Computed values

Q: What does r²SCAN+rVV10 give for a stack of MoS2, MoS2 and WS2 (bottom to top) in AbA BaB AcA stacking (sites lettered from the bottom, anions in capitals, strained to a common lattice) (remark: not checked against measurements)?
A: The net electron transfer from layer 1 to the overlying layer 2 is -0.10 ×10¹² cm⁻² and the net electron transfer from layer 2 to the overlying layer 3 is 0.77 ×10¹² cm⁻².